crystal, symmetry, functional, average volume per atom [Å³/atom]
Ca2O5Ru, #14, r2SCAN meta-GGA, 12.1